First-principles data

According to PBEsol, the (010) surface of Ag2Pd3Sn (C2/m) (4.2 Å film) has a density of states within about 0.2 eV of the Fermi energy of 0.519 states/eV per atom.
According to HSE12s, the (110) MgSc5Pt4 surface (#123) (9.4 Å slab) (remark: doubtful) has a density of states within about 0.2 eV of the Fermi energy of 0.512 states/eV per atom.
At the PBEsol level, the (100) surface of Ag8Ge (I4/mmm) (8.6 Å film) shows a density of states within about 0.2 eV of the Fermi energy of 0.276 states/eV per atom.
At the PBEsol level, the (001) TiNi2Cu surface (#59) (13.1 Å slab) shows a density of states within about 0.2 eV of the Fermi energy of 0.620 states/eV per atom.
At the r²SCAN level, the (001) Zr2O surface (#136) (9.8 Å slab) shows a density of states within about 0.2 eV of the Fermi energy of 0.706 states/eV per atom.
According to BEEF-vdW, a slab model of the (110) surface of Ti4IrCu (thickness ≈ 8 Å) has a density of states within about 0.2 eV of the Fermi energy of 1.117 states/eV per atom.
According to r2SCAN+rVV10, the (001) Ti3CN2 surface (#63) (8.5 Å slab) has a density of states within about 0.2 eV of the Fermi energy of 0.309 states/eV per atom.
According to HISS, the (110) Sr3Pd2Ge4 surface (#12) (7.8 Å slab) has a density of states within about 0.2 eV of the Fermi energy of 0.389 states/eV per atom.